Relaxed structures from a DFT study of these cases:
- an N dangling bond (backed by two Si and one Ga) with added F near the interface of Si3N4 on the polar faces of GaN
- an N dangling bond (backed by two Si and one Ga) near the interface of Si3N4 on the polar faces of GaN

They can include metastable forms and reference structures, such as a clean host or a free molecule. Learned potentials proposed many of the starting structures, and made any amorphous part.

A periodic cell (FGa75H20N146Si50, charge -2), relaxed in r2SCAN:
292
Lattice="11.4786 0 0 -0.4415 11.4701 0 -0.2932 -0.2245 23.9293" pbc="T T T"
H 7.242 10.309 0.02
N 10.16 1.234 0.445
N 0.033 6.631 0.546
N 9.183 4.406 0.686
N 1.686 0.435 0.839
N 6.993 1.969 0.793
N 3.836 2.717 0.837
N 0.761 3.569 0.836
N 6.132 4.984 0.761
N 2.168 8.859 0.827
N 10.539 9.638 0.778
N 4.303 11.092 0.783
N 3.058 5.781 0.86
N 8.304 7.36 0.923
N 5.265 8.082 0.889
N 7.417 10.408 1.009
Ga 8.739 2.501 1.25
Ga 10.135 7.842 1.346
Ga 9.233 10.976 1.314
Ga 6.528 0.277 1.446
Ga 0.403 1.682 1.358
Ga 5.691 3.175 1.404
Ga 10.95 4.878 1.417
Ga 4.754 6.264 1.411
Ga 1.784 7.032 1.364
Ga 0.842 10.185 1.384
Ga 3.373 0.904 1.452
Ga 2.584 4.09 1.461
Ga 7.845 5.564 1.456
Ga 3.918 9.341 1.492
Ga 6.999 8.619 1.556
N 0.359 1.747 3.332
N 8.797 2.51 3.264
N 10.969 4.84 3.335
N 1.694 7.095 3.347
N 10.107 7.853 3.305
N 9.222 10.943 3.29
N 6.534 0.202 3.395
N 3.476 0.953 3.4
N 5.655 3.266 3.362
N 2.573 4.008 3.402
N 7.875 5.556 3.374
N 4.816 6.322 3.379
N 3.911 9.369 3.408
N 0.817 10.127 3.355
N 7.003 8.618 3.457
Ga 1.685 0.455 3.99
Ga 10.093 1.243 3.992
Ga 7.013 2.002 3.962
Ga 3.903 2.74 4.03
Ga 0.805 3.517 3.997
Ga 9.212 4.274 3.982
Ga 6.103 5.034 4.021
Ga 3.026 5.813 3.987
Ga -0.051 6.609 4.018
Ga 8.353 7.342 4.019
Ga 2.123 8.867 4.025
Ga 10.532 9.653 3.977
Ga 7.458 10.434 4.009
Ga 5.231 8.088 4.061
Ga 4.347 11.163 4.058
N 10.096 1.233 5.945
N 7.008 1.994 5.922
N 0.813 3.523 5.944
N 9.217 4.285 5.924
N 3.024 5.814 5.944
N 10.53 9.656 5.927
N 1.694 0.462 5.953
N 3.906 2.749 5.974
N 6.117 5.038 5.956
N -0.064 6.594 5.957
N 8.346 7.353 5.952
N 5.228 8.103 5.988
N 2.132 8.883 5.966
N 7.457 10.422 5.951
N 4.349 11.166 5.993
Ga 6.566 0.216 6.613
Ga 3.453 0.971 6.632
Ga 0.386 1.742 6.62
Ga 8.764 2.503 6.588
Ga 5.678 3.249 6.605
Ga 2.581 4.03 6.607
Ga 10.981 4.799 6.595
Ga 7.886 5.562 6.571
Ga 4.787 6.305 6.608
Ga 1.714 7.094 6.604
Ga 10.105 7.89 6.612
Ga 7.007 8.635 6.588
Ga 3.897 9.381 6.621
Ga 0.808 10.158 6.63
Ga 9.218 10.92 6.619
N 8.758 2.513 8.521
N 5.675 3.242 8.545
N 10.995 4.807 8.533
N 7.881 5.576 8.496
N 4.791 6.292 8.543
N 1.72 7.099 8.537
N 10.112 7.923 8.549
N 6.998 8.638 8.517
N 3.894 9.37 8.549
N 6.559 0.203 8.558
N 3.458 0.971 8.575
N 0.404 1.745 8.571
N 2.586 4.027 8.554
N 0.816 10.156 8.587
N 9.22 10.925 8.561
Ga 9.207 4.31 9.143
Ga 8.338 7.366 9.134
Ga 5.234 8.089 9.147
Ga 10.096 1.251 9.19
Ga 7.005 1.983 9.217
Ga 3.906 2.755 9.233
Ga 0.835 3.53 9.243
Ga 6.135 5.022 9.177
Ga 3.016 5.808 9.212
Ga -0.056 6.618 9.154
Ga 2.136 8.873 9.238
Ga 7.457 10.408 9.223
Ga 4.338 11.15 9.206
Ga 1.711 0.452 9.282
Ga 10.542 9.705 9.32
N 9.199 4.355 11.045
N 8.348 7.388 11.033
N 10.099 1.296 11.086
N 6.146 4.983 11.118
N 3.002 5.806 11.147
N -0.062 6.657 11.064
N 5.227 8.04 11.064
N 4.307 11.1 11.129
N 1.72 0.435 11.238
N 7.006 1.962 11.166
N 3.903 2.757 11.174
N 0.833 3.557 11.22
N 2.148 8.846 11.186
N 7.455 10.39 11.159
N 10.551 9.773 11.326
Ga 10.95 4.884 11.665
Ga 7.879 5.633 11.739
Ga 4.798 6.243 11.721
Ga 6.984 8.593 11.707
Ga 6.526 0.151 11.79
Ga 0.36 1.734 11.832
Ga 8.793 2.557 11.755
Ga 5.68 3.203 11.806
Ga 1.674 7.062 11.826
Ga 10.083 7.933 11.754
Ga 3.941 9.29 11.768
Ga 3.49 0.954 11.878
Ga 2.603 4.05 11.926
Ga 0.918 10.119 12.015
Ga 9.137 11.095 11.979
H 3.631 1.032 13.436
H 0.266 1.581 13.369
N 6.867 8.098 13.517
N 8.914 0.432 13.577
N 8.932 3.089 13.556
N 10.814 5.226 13.594
N 8.085 5.81 13.635
N 4.935 6.026 13.614
N 9.992 7.806 13.641
N 5.725 11.339 13.605
N 1.405 7.131 13.747
N 4.035 8.644 13.748
N 2.929 4.203 13.802
N 5.582 3.074 13.873
H -0.011 4.547 14.015
N 1.554 9.818 13.97
H 6.55 3.344 14.096
Si 9.159 4.65 14.114
Si 8.365 7.457 14.149
H 4.307 9.571 14.121
Si 5.441 7.524 14.198
Si -0.219 6.847 14.268
F 8.32 9.769 14.301
Si 4.542 4.558 14.36
H 0.424 2.679 14.452
Si 2.375 8.346 14.486
Si 7.234 11.029 14.528
Si 5.758 1.197 14.638
Si 8.823 1.757 14.611
N 0.534 3.413 15.158
N 7.318 1.36 15.35
Si 2.158 3.877 15.276
Si 0.869 10.6 15.259
N 1.502 0.806 15.505
N 10.661 10.625 15.693
N 9.222 4.393 15.778
N 4.665 0.439 15.92
N 10.073 1.859 15.892
N 3.348 2.724 15.875
N 5.666 7.619 15.911
N 8.423 7.767 15.89
N 6.59 10.167 15.947
N -0.38 6.795 16.028
N 4.714 4.793 16.094
Si -0.162 0.79 16.24
Si 10.595 3.46 16.175
N 2.788 8.043 16.184
Si 3.015 1.152 16.27
N 1.957 5.24 16.406
H 9.087 5.174 16.402
Si 7.016 8.578 16.435
Si 9.789 7.575 16.894
Si 4.361 7.917 16.906
N 1.291 10.042 16.917
Si 5.291 10.839 16.897
Si 4.538 3.307 16.988
H 6.423 2.033 17.056
Si 3.457 5.364 17.2
Si 0.503 5.746 17.153
Si -0.37 10.2 17.297
N 11.076 4.199 17.627
Si 2.513 9.173 17.603
N 4.251 9.561 17.553
N 5.704 2.338 17.731
N 2.599 1.322 17.936
H 6.804 6.033 17.855
N 10.307 8.905 17.947
N -0.17 0.315 18.002
N 9.401 6.43 18.107
N 4.058 6.674 18.106
N 6.864 0.098 18.195
N 3.502 3.982 18.216
N 7.079 8.733 18.167
H 2.012 0.596 18.319
H 8.787 2.124 18.563
N 0.609 6.731 18.604
Si 7.928 5.984 18.801
Si 2.663 2.708 18.932
Si 7.372 10.331 18.877
Si 5.935 1.25 19.146
N 9.625 2.194 19.139
Si 10.062 3.875 19.052
N 8.353 4.417 19.344
Si 10.35 0.671 19.408
Si 10.568 6.502 19.379
N 2.11 8.839 19.35
N 8.974 10.65 19.524
Si 10.114 9.284 19.642
Si 6.497 8.105 19.722
Si 4.271 6.262 19.821
Si 1.609 7.257 19.944
N 4.978 -0.072 19.968
N 1.284 3.013 19.964
N 10.921 4.966 20.09
N 3.779 2.301 20.154
N 5.427 4.891 20.179
N 2.563 5.846 20.288
N 7.498 6.847 20.265
N 9.905 7.761 20.332
N 4.89 7.904 20.286
N 6.636 9.734 20.326
N 6.388 2.46 20.377
Si 7.111 4.022 20.433
N 2.139 0.305 20.526
Si 1.12 4.641 20.609
N -0.029 9.876 20.61
Si 1.716 10.05 20.59
Si 3.772 0.735 20.8
Si 4.888 3.356 20.754
Si 4.782 9.726 20.804
N 10.982 0.929 21.14
Si 1.124 1.588 21.052
H -0.39 10.693 21.118
Si 8.694 7.365 21.473
H 0.167 8.226 21.531
N 0.709 7.362 21.577
N 3.138 9.862 21.69
Si 7.261 10.081 21.916
N 8.362 0.275 22.157
N 7.364 4.289 22.178
N 0.774 4.822 22.326
N 8.206 8.736 22.335
N 4.518 3.631 22.42
N 9.546 6.02 22.373
N 5.532 10.137 22.415
H 7.561 0.812 22.51
N 4.075 0.93 22.481
Si 9.803 1.252 22.492
N 1.67 2.293 22.54
N 10.118 3.029 22.526
H 5.499 6.117 22.565
Si -0.162 6.232 22.648
Si 8.968 4.392 22.836
Si 5.788 4.717 22.937
Si 3.425 2.4 23.042
Si 0.379 3.346 23.042
Si 4.051 10.818 22.959
H 1.934 8.633 23.734
H 10.172 9.396 23.686
H 7.958 7.296 23.842
H 5.01 7.916 23.799

A periodic cell (FGa75H20N146Si50, charge -1, net moment 1 μB), relaxed in r2SCAN:
292
Lattice="11.4786 0 0 -0.4415 11.4701 0 -0.2932 -0.2245 23.9293" pbc="T T T"
H 7.241 10.307 0.022
N 10.159 1.233 0.445
N 0.031 6.63 0.547
N 9.181 4.406 0.688
N 1.685 0.434 0.841
N 6.991 1.968 0.796
N 3.835 2.716 0.84
N 0.76 3.568 0.838
N 6.13 4.983 0.764
N 2.167 8.859 0.828
N 10.538 9.637 0.779
N 4.301 11.092 0.785
N 3.057 5.78 0.862
N 8.303 7.359 0.926
N 5.264 8.081 0.891
N 7.416 10.407 1.011
Ga 8.737 2.501 1.25
Ga 10.134 7.842 1.346
Ga 9.232 10.975 1.314
Ga 6.527 0.276 1.446
Ga 0.402 1.681 1.358
Ga 5.689 3.174 1.406
Ga 10.949 4.878 1.418
Ga 4.752 6.264 1.412
Ga 1.783 7.032 1.364
Ga 0.841 10.184 1.383
Ga 3.372 0.904 1.454
Ga 2.582 4.089 1.463
Ga 7.844 5.563 1.458
Ga 3.916 9.34 1.492
Ga 6.997 8.618 1.557
N 0.358 1.746 3.334
N 8.796 2.509 3.266
N 10.968 4.838 3.337
N 1.694 7.094 3.348
N 10.106 7.852 3.307
N 9.221 10.942 3.293
N 6.533 0.201 3.397
N 3.476 0.952 3.403
N 5.654 3.265 3.365
N 2.572 4.008 3.404
N 7.874 5.555 3.377
N 4.815 6.321 3.381
N 3.91 9.367 3.41
N 0.816 10.126 3.356
N 7.002 8.617 3.46
Ga 1.684 0.454 3.987
Ga 10.092 1.242 3.989
Ga 7.012 2.001 3.958
Ga 3.902 2.739 4.029
Ga 0.805 3.516 3.995
Ga 9.211 4.274 3.979
Ga 6.102 5.034 4.02
Ga 3.025 5.812 3.984
Ga -0.051 6.608 4.016
Ga 8.352 7.34 4.016
Ga 2.123 8.866 4.022
Ga 10.532 9.652 3.974
Ga 7.457 10.432 4.005
Ga 5.23 8.087 4.059
Ga 4.345 11.162 4.056
N 10.096 1.232 5.948
N 7.008 1.993 5.923
N 0.813 3.521 5.946
N 9.217 4.285 5.926
N 3.024 5.812 5.946
N 10.531 9.654 5.929
N 1.693 0.461 5.954
N 3.905 2.748 5.976
N 6.116 5.037 5.958
N -0.063 6.592 5.959
N 8.345 7.352 5.953
N 5.228 8.101 5.989
N 2.133 8.881 5.967
N 7.457 10.42 5.953
N 4.347 11.164 5.996
Ga 6.564 0.214 6.603
Ga 3.452 0.97 6.627
Ga 0.387 1.74 6.614
Ga 8.763 2.502 6.579
Ga 5.677 3.248 6.597
Ga 2.581 4.03 6.603
Ga 10.982 4.798 6.589
Ga 7.885 5.561 6.565
Ga 4.787 6.304 6.605
Ga 1.715 7.092 6.598
Ga 10.105 7.887 6.604
Ga 7.006 8.632 6.58
Ga 3.897 9.378 6.617
Ga 0.81 10.157 6.622
Ga 9.219 10.918 6.609
N 8.758 2.513 8.52
N 5.674 3.24 8.543
N 10.997 4.804 8.535
N 7.88 5.576 8.496
N 4.792 6.291 8.546
N 1.721 7.097 8.536
N 10.111 7.918 8.547
N 6.998 8.634 8.516
N 6.555 0.201 8.557
N 3.456 0.97 8.576
N 0.406 1.743 8.572
N 2.587 4.026 8.556
N 3.895 9.365 8.551
N 0.82 10.155 8.586
N 9.22 10.922 8.561
Ga 9.209 4.313 9.126
Ga -0.053 6.615 9.146
Ga 8.337 7.364 9.127
Ga 5.236 8.087 9.146
Ga 10.097 1.253 9.167
Ga 7.002 1.982 9.199
Ga 3.905 2.754 9.227
Ga 0.839 3.527 9.238
Ga 6.133 5.019 9.168
Ga 3.017 5.807 9.207
Ga 2.138 8.869 9.231
Ga 7.451 10.403 9.198
Ga 4.331 11.147 9.193
Ga 1.711 0.45 9.279
Ga 10.548 9.695 9.294
N 9.204 4.362 11.04
N 8.347 7.386 11.034
N 10.092 1.297 11.076
N 6.147 4.978 11.115
N 3.005 5.807 11.148
N -0.061 6.657 11.061
N 5.239 8.041 11.073
N 4.298 11.095 11.124
N 1.719 0.435 11.246
N 7.009 1.958 11.16
N 3.905 2.756 11.176
N 0.837 3.552 11.224
N 2.148 8.843 11.184
N 7.45 10.392 11.15
N 10.556 9.764 11.317
Ga 8.791 2.583 11.704
Ga 10.962 4.885 11.654
Ga 7.875 5.633 11.725
Ga 4.801 6.243 11.717
Ga 6.992 8.59 11.711
Ga 6.504 0.147 11.753
Ga 0.362 1.733 11.832
Ga 5.68 3.201 11.796
Ga 1.675 7.06 11.824
Ga 10.083 7.921 11.75
Ga 3.938 9.283 11.764
Ga 3.49 0.956 11.875
Ga 2.61 4.053 11.926
Ga 9.15 11.068 11.861
Ga 0.928 10.117 12.017
H 3.672 1.044 13.437
H 0.231 1.566 13.368
N 8.913 3.039 13.543
N 6.184 -0.082 13.584
N 8.968 0.392 13.588
N 10.803 5.213 13.585
N 8.075 5.789 13.631
N 4.98 6.042 13.61
N 9.983 7.804 13.64
N 6.912 8.17 13.558
N 1.398 7.126 13.745
N 4.043 8.647 13.749
N 2.951 4.228 13.801
N 5.602 3.071 13.892
H -0.013 4.54 14.006
N 1.56 9.814 13.967
H 6.572 3.35 14.093
Si 9.156 4.621 14.092
H 4.289 9.574 14.135
Si 8.373 7.426 14.159
Si 5.462 7.547 14.204
Si -0.224 6.842 14.27
Si 4.559 4.583 14.368
H 0.443 2.672 14.453
Si 2.373 8.336 14.489
F 8.395 9.934 14.468
Si 5.734 1.233 14.632
Si 7.156 11.044 14.585
Si 8.852 1.782 14.683
N 0.549 3.415 15.149
N 7.344 1.319 15.336
Si 2.173 3.893 15.273
Si 0.883 10.598 15.26
N 1.519 0.808 15.5
N 10.674 10.641 15.688
N 9.218 4.353 15.757
N 4.669 0.451 15.913
N 10.105 1.856 15.899
N 3.357 2.734 15.869
N 5.663 7.612 15.916
N 8.419 7.772 15.888
N 6.522 10.151 15.949
N -0.39 6.787 16.024
N 4.718 4.806 16.099
Si 10.62 3.469 16.176
N 2.784 8.036 16.182
Si -0.124 0.791 16.26
Si 3.023 1.165 16.27
H 9.047 5.13 16.381
N 1.958 5.248 16.404
Si 7.004 8.573 16.444
Si 9.784 7.571 16.899
Si 4.355 7.916 16.91
N 1.287 10.034 16.914
Si 5.258 10.836 16.92
Si 4.538 3.318 16.993
H 6.428 2.04 17.078
Si 3.453 5.372 17.207
Si 0.504 5.753 17.156
Si -0.374 10.195 17.294
N 11.079 4.205 17.624
Si 2.499 9.161 17.613
N 4.23 9.559 17.558
N 5.701 2.345 17.735
N 2.603 1.329 17.931
H 6.804 6.032 17.855
N 10.296 8.906 17.941
N -0.161 0.314 18.004
N 9.397 6.423 18.105
N 4.053 6.68 18.111
N 6.85 0.1 18.191
N 3.498 3.986 18.214
N 7.076 8.739 18.168
H 2.042 0.59 18.327
H 8.755 2.13 18.619
N 0.606 6.737 18.601
Si 7.924 5.982 18.805
Si 2.665 2.711 18.936
Si 7.365 10.337 18.882
N 9.632 2.197 19.131
Si 10.061 3.877 19.055
Si 5.923 1.252 19.158
N 8.351 4.414 19.345
Si 10.353 0.673 19.413
Si 10.566 6.502 19.38
N 2.101 8.837 19.354
N 8.971 10.656 19.515
Si 10.107 9.285 19.642
Si 6.495 8.107 19.728
Si 4.269 6.263 19.829
N 4.973 -0.075 19.968
N 1.286 3.013 19.965
Si 1.603 7.257 19.952
N 3.791 2.295 20.144
N 10.923 4.967 20.087
N 5.425 4.89 20.178
N 2.56 5.846 20.287
N 7.495 6.846 20.265
N 9.899 7.762 20.328
N 4.888 7.906 20.288
N 6.634 9.737 20.328
N 6.391 2.46 20.38
Si 7.11 4.023 20.44
N 2.137 0.306 20.52
Si 1.12 4.641 20.614
N -0.035 9.879 20.608
Si 1.71 10.052 20.594
Si 3.769 0.732 20.804
Si 4.888 3.356 20.759
Si 4.777 9.724 20.81
N 10.98 0.928 21.139
Si 1.122 1.588 21.055
H -0.397 10.694 21.118
Si 8.693 7.365 21.476
H 0.161 8.225 21.53
N 0.703 7.362 21.576
N 3.133 9.865 21.691
Si 7.258 10.083 21.921
N 8.359 0.276 22.155
N 7.361 4.292 22.18
N 0.771 4.822 22.327
N 8.204 8.738 22.334
N 4.514 3.631 22.421
N 9.545 6.02 22.372
N 5.528 10.137 22.416
H 7.559 0.814 22.509
N 4.072 0.931 22.482
Si 9.8 1.253 22.496
N 1.669 2.293 22.541
N 10.116 3.029 22.525
H 5.494 6.117 22.566
Si -0.164 6.231 22.652
Si 8.966 4.391 22.839
Si 5.784 4.718 22.941
Si 3.423 2.4 23.046
Si 0.376 3.346 23.044
Si 4.047 10.819 22.963
H 1.934 8.632 23.735
H 10.171 9.396 23.688
H 7.956 7.293 23.844
H 5.009 7.914 23.801

A periodic cell (FGa75H20N146Si50), relaxed in r2SCAN:
292
Lattice="11.4786 0 0 -0.4415 11.4701 0 -0.2932 -0.2245 23.9293" pbc="T T T"
H 7.255 10.294 0.027
N 10.159 1.229 0.452
N 0.03 6.626 0.552
N 9.179 4.4 0.692
N 1.686 0.429 0.845
N 6.993 1.962 0.8
N 3.838 2.712 0.844
N 0.76 3.564 0.845
N 6.131 4.977 0.767
N 2.169 8.852 0.828
N 10.539 9.632 0.783
N 4.301 11.091 0.787
N 3.059 5.772 0.864
N 8.304 7.351 0.932
N 5.266 8.075 0.892
N 7.419 10.401 1.016
Ga 8.738 2.495 1.256
Ga 10.135 7.836 1.349
Ga 9.234 10.969 1.319
Ga 6.529 0.269 1.447
Ga 0.403 1.676 1.36
Ga 5.691 3.168 1.409
Ga 10.947 4.871 1.422
Ga 4.753 6.258 1.413
Ga 1.786 7.025 1.361
Ga 0.844 10.178 1.382
Ga 3.374 0.9 1.456
Ga 2.583 4.083 1.467
Ga 7.843 5.556 1.462
Ga 3.919 9.335 1.488
Ga 6.999 8.611 1.559
N 0.36 1.736 3.338
N 8.8 2.498 3.272
N 10.97 4.825 3.341
N 1.699 7.082 3.347
N 10.111 7.84 3.311
N 9.226 10.932 3.299
N 6.538 0.191 3.402
N 3.48 0.944 3.405
N 5.658 3.255 3.37
N 2.575 3.997 3.409
N 7.878 5.542 3.381
N 4.82 6.31 3.384
N 3.916 9.358 3.407
N 0.821 10.116 3.358
N 7.006 8.607 3.463
Ga 1.688 0.446 3.98
Ga 10.096 1.231 3.991
Ga 7.016 1.991 3.958
Ga 3.907 2.729 4.03
Ga 0.808 3.504 3.996
Ga 9.215 4.261 3.982
Ga 6.106 5.023 4.022
Ga 3.03 5.801 3.982
Ga -0.044 6.593 4.01
Ga 8.355 7.327 4.011
Ga 2.13 8.853 4.013
Ga 10.537 9.64 3.972
Ga 7.461 10.422 4.004
Ga 5.233 8.076 4.054
Ga 4.349 11.151 4.053
N 7.014 1.981 5.928
N 9.223 4.266 5.932
N 3.033 5.796 5.947
N 8.35 7.331 5.949
N 10.541 9.637 5.934
N 1.701 0.452 5.95
N 10.102 1.216 5.958
N 3.912 2.736 5.981
N 0.819 3.503 5.952
N 6.123 5.023 5.965
N -0.052 6.567 5.954
N 5.235 8.086 5.988
N 2.146 8.863 5.96
N 7.463 10.406 5.958
N 4.351 11.151 5.997
Ga 6.567 0.204 6.593
Ga 3.457 0.958 6.621
Ga 0.395 1.724 6.614
Ga 8.768 2.487 6.582
Ga 5.683 3.235 6.598
Ga 2.587 4.016 6.599
Ga 10.988 4.777 6.589
Ga 7.893 5.542 6.565
Ga 4.793 6.291 6.6
Ga 1.723 7.076 6.59
Ga 10.113 7.856 6.579
Ga 7.013 8.612 6.566
Ga 3.907 9.363 6.61
Ga 0.832 10.144 6.597
Ga 9.226 10.902 6.604
N 8.763 2.491 8.534
N 11.001 4.771 8.541
N 7.893 5.552 8.503
N 4.801 6.279 8.547
N 1.732 7.079 8.533
N 10.123 7.866 8.52
N 7.009 8.61 8.509
N 6.557 0.191 8.554
N 3.46 0.959 8.579
N 0.412 1.719 8.587
N 5.682 3.226 8.552
N 2.591 4.012 8.559
N 3.913 9.35 8.55
N 0.858 10.142 8.56
N 9.234 10.895 8.575
Ga 9.215 4.288 9.143
Ga -0.036 6.577 9.135
Ga 8.348 7.341 9.115
Ga 5.248 8.072 9.142
Ga 10.105 1.242 9.163
Ga 7.006 1.967 9.207
Ga 3.909 2.744 9.217
Ga 0.848 3.506 9.242
Ga 6.142 5.009 9.162
Ga 3.027 5.792 9.201
Ga 2.157 8.848 9.221
Ga 10.598 9.627 9.2
Ga 7.437 10.382 9.157
Ga 4.334 11.135 9.18
Ga 1.722 0.431 9.279
N 8.36 7.367 11.03
N 10.089 1.243 11.111
N 9.207 4.316 11.068
N 6.155 4.981 11.111
N 3.021 5.794 11.146
N -0.038 6.606 11.054
N 5.264 8.043 11.077
N 7.445 10.382 11.137
N 4.304 11.091 11.118
N 7.006 1.946 11.181
N 3.906 2.752 11.175
N 0.84 3.518 11.236
N 2.173 8.821 11.179
N 10.641 9.661 11.189
N 1.735 0.417 11.275
Ga 9.237 10.91 11.53
Ga 10.969 4.85 11.668
Ga 7.885 5.614 11.725
Ga 4.811 6.249 11.709
Ga 10.115 7.866 11.717
Ga 7.016 8.576 11.706
Ga 6.507 0.145 11.768
Ga 3.514 0.96 11.844
Ga 8.783 2.536 11.751
Ga 5.68 3.218 11.785
Ga 1.69 7.04 11.823
Ga 3.953 9.277 11.76
Ga 0.37 1.709 11.859
Ga 2.609 4.048 11.928
Ga 0.955 10.085 12.009
H 0.208 1.551 13.391
H 3.83 1.181 13.472
F 9.432 10.803 13.507
N 5.978 -0.07 13.573
N 8.922 2.996 13.59
N 10.795 5.214 13.596
N 8.082 5.814 13.64
N 5.01 6.109 13.605
N 10.008 7.832 13.617
N 6.978 8.311 13.602
N 1.406 7.134 13.741
N 5.542 3.146 13.845
N 2.935 4.278 13.802
N 4.052 8.685 13.751
N 8.762 0.211 13.999
H -0.025 4.542 14.027
N 1.54 9.823 13.976
H 6.513 3.353 14.101
Si 9.146 4.614 14.101
H 4.265 9.63 14.113
Si 8.409 7.457 14.154
Si 5.491 7.617 14.204
Si -0.215 6.85 14.27
Si 4.544 4.654 14.352
Si 5.436 1.303 14.53
H 0.423 2.655 14.473
Si 2.377 8.348 14.491
Si 6.827 11.164 14.67
Si 8.769 1.794 14.792
N 0.531 3.406 15.16
N 7.152 1.384 15.256
Si 2.158 3.901 15.27
Si 0.844 10.596 15.275
N 1.456 0.811 15.517
N 10.641 10.619 15.749
N 3.342 2.714 15.844
N 9.2 4.359 15.768
N 4.583 0.424 15.929
N 5.685 7.633 15.917
N 8.467 7.885 15.864
N 10.051 1.865 15.969
N -0.39 6.806 16.023
N 6.517 10.156 15.965
N 4.691 4.812 16.086
Si 10.606 3.476 16.195
N 2.793 8.045 16.178
Si -0.177 0.78 16.302
Si 2.956 1.161 16.299
H 9.037 5.139 16.392
N 1.942 5.253 16.4
Si 7.023 8.582 16.461
Si 9.804 7.607 16.911
Si 4.362 7.915 16.911
N 1.297 10.046 16.922
Si 4.514 3.318 16.977
Si 5.216 10.85 16.953
H 6.38 2.021 17.053
Si 3.438 5.38 17.206
Si 0.495 5.761 17.163
Si -0.354 10.203 17.347
N 11.069 4.22 17.633
Si 2.499 9.158 17.624
N 4.233 9.55 17.575
N 5.67 2.337 17.719
H 6.802 6.047 17.847
N 2.549 1.353 17.946
N -0.159 0.322 18.043
N 10.316 8.911 17.98
N 9.388 6.445 18.095
N 4.052 6.683 18.107
N 6.837 0.11 18.186
N 3.481 3.987 18.198
N 7.084 8.756 18.171
H 1.976 0.628 18.351
N 0.601 6.743 18.603
H 8.724 2.146 18.698
Si 7.921 5.993 18.802
Si 2.649 2.728 18.948
Si 7.36 10.353 18.894
Si 10.055 3.886 19.069
Si 5.902 1.267 19.159
N 9.63 2.208 19.155
N 8.346 4.426 19.339
Si 10.346 0.683 19.447
Si 10.558 6.514 19.381
N 2.091 8.843 19.359
N 8.963 10.667 19.531
Si 6.492 8.117 19.734
Si 10.1 9.293 19.674
Si 4.266 6.269 19.833
N 4.963 -0.07 19.961
N 1.278 3.024 19.98
Si 1.596 7.261 19.96
N 3.793 2.299 20.133
N 10.916 4.981 20.093
N 5.418 4.896 20.172
N 2.557 5.851 20.286
N 7.489 6.853 20.262
N 9.891 7.763 20.34
N 4.883 7.913 20.284
N 6.625 9.747 20.33
N 6.388 2.471 20.368
Si 7.106 4.035 20.439
N 2.13 0.312 20.526
Si 1.112 4.65 20.625
N -0.04 9.882 20.635
Si 1.705 10.058 20.605
Si 3.762 0.738 20.804
Si 4.885 3.363 20.759
Si 4.769 9.73 20.814
Si 1.119 1.592 21.069
H -0.397 10.699 21.148
N 10.979 0.928 21.158
Si 8.683 7.364 21.485
H 0.161 8.229 21.541
N 0.699 7.362 21.58
N 3.128 9.869 21.693
Si 7.25 10.09 21.927
N 8.353 0.281 22.163
N 7.358 4.294 22.179
N 0.766 4.825 22.335
N 8.193 8.741 22.334
N 4.512 3.633 22.42
N 9.537 6.021 22.379
N 5.521 10.142 22.416
H 7.555 0.818 22.524
N 4.072 0.936 22.48
Si 9.795 1.254 22.512
N 1.67 2.297 22.549
N 10.115 3.03 22.532
H 5.493 6.116 22.57
Si -0.171 6.233 22.659
Si 8.963 4.39 22.844
Si 5.783 4.717 22.946
Si 4.044 10.824 22.967
Si 3.423 2.403 23.052
Si 0.375 3.348 23.052
H 1.934 8.626 23.735
H 10.172 9.392 23.691
H 5.013 7.905 23.802
H 7.956 7.28 23.851
